First-principles data

Crystal  Space group  Method  Energy of formation [eV per atom]
Ti4C3N  Pm-3m  r2SCAN  -1.31
Cu2Au2Ag  C2/c  BEEF-vdW  0.00